First-principles data

crystal, space group, case, functional, remark, "E_ads per O atom (vs. ½ O₂, negative = exothermic, ZPE excluded) [eV]"
W, Im-3m, "free-standing 1.12 nm thick (110) film, 5 atomic layers, with 7 O atoms/nm² adsorbed in an ordered layer on the top face", RPBE on rescaled r²SCAN geometries, not checked against measurements, -3.82
NbP, I41md, "free-standing 0.66 nm thick (112) film, 6 atomic layers, unlike faces with the top one Nb-terminated, with 3.4 O atoms/nm² adsorbed in an ordered layer on the top face", PBEsol on rescaled r²SCAN geometries, not checked against measurements, -4.21